DFT results

amorphous Ta40W35Si25 with one added La atom, geometry-optimized from the largest cavities, site average; DFT (r2SCAN) (remark: this method missed its lab check; a learned potential made the glass; the glass settled further at some sites; single hops understate the barrier to diffusion); min E_m (single hop): 3.09 eV; solution energy at the transition state of the lowest-barrier hop (bulk La reference): 6.43 eV
amorphous Ni50Zr50 with one added Ga atom, geometry-optimized from the largest cavities, site average; PBEsol on r2SCAN geometries (remark: the same calculation in r2SCAN missed its lab check; a learned potential made the glass; single hops understate the barrier to diffusion); min E_m (single hop): 0.77 eV
amorphous TaN with one added Mg atom, geometry-optimized from the largest cavities, site average; DFT (r2SCAN) (remark: this method missed its lab check; a learned potential made the glass; some hops end in hardly any well; single hops understate the barrier to diffusion); min E_m (single hop): 1.81 eV
amorphous W64B20N16 with one added Nb atom, geometry-optimized from the largest cavities, site average; DFT (r2SCAN) (remark: this method missed its lab check; a learned potential made the glass; single hops understate the barrier to diffusion); min E_m (single hop): 2.71 eV; solution energy at the transition state of the lowest-barrier hop (bulk Nb reference): 2.54 eV